Ga2O3 in the amorphous phase, Ga atom (bonded to 4 O at 1.82 to 1.86 Å), defect-free, melt-quenched sample 4
functional: r2SCAN with semicore states
remark: such values missed their lab check; a learned potential made the glass
NQCC C_Q for Ga-71: -7.0 MHz